At the r2SCAN meta-GGA level, an O atom (bonded to 2 In and 1 Ga; 1.54 Å from the defect) at interstitial H (charge +1; as a hydroxyl; nearest metals In at 2.5 Å, In at 2.6 Å, In at 2.8 Å, Ga at 2.8 Å and In at 3.1 Å) in amorphous In-Ga mixed oxide with a molar In-to-Ga ratio of 2:1 (remark: such values missed their lab check; a learned potential made the glass; the sign means little, as η is near 1) shows a ¹⁷O quadrupolar coupling constant C_Q of -2.22 MHz and a η (EFG) of 0.98.
At the HSE06 on r²SCAN geometries level, an O atom (bonded to 3 In and 1 Ga; 3.14 Å from the defect) at interstitial H (charge -1; as a hydroxyl; nearest metals Ga at 2.4 Å, Zn at 2.6 Å, In at 2.8 Å, Ga at 3.0 Å and Ga at 3.1 Å) in amorphous In-Ga-Zn-O (In:Ga:Zn = 2:3:1) (remark: such values missed their lab check; a learned potential made the glass; metals trap two of the electrons, and in HSE06 such forms are almost never as stable as charge +1; includes a lasting rearrangement of the glass) shows a ¹⁷O quadrupolar coupling constant C_Q of 1.48 MHz.
According to r2SCAN meta-GGA, an O atom (bonded to 1 In and 2 Ga; 3.64 Å from the defect) at an O vacancy (charge +2; the missing O was bonded to 1 In and 2 Ga; nearest metals Ga at 1.7 Å, Ga at 2.0 Å, In at 2.5 Å, Ga at 3.0 Å and Ga at 3.0 Å) in amorphous In-Ga mixed oxide with a molar In-to-Ga ratio of 1:2 (remark: such values missed their lab check; a learned potential made the glass) has a ¹⁷O quadrupolar coupling constant C_Q of 4.63 MHz and a η (EFG) of 0.23.
At the LAK on r²SCAN geometries level, an O atom (bonded to 3 Ga; 2.15 Å from the defect) at interstitial H (charge +1; as a hydroxyl; nearest metals Ga at 2.4 Å, Zn at 2.5 Å, Zn at 2.6 Å, Ga at 2.8 Å and Ga at 3.1 Å) in amorphous Ga-Zn oxide (Ga:Zn = 2:1) (remark: such values missed their lab check; a learned potential made the glass) shows a ¹⁷O quadrupolar coupling constant C_Q of 4.81 MHz.